Simulation summary

A neutral N vacancy (site 1 of 2) in HfTaN2 in Amm2 (36-atom cell, from the pure elements) was studied in PET-MAD-S 1.6 (machine-learned potential), where its formation energy equals 2.66 eV.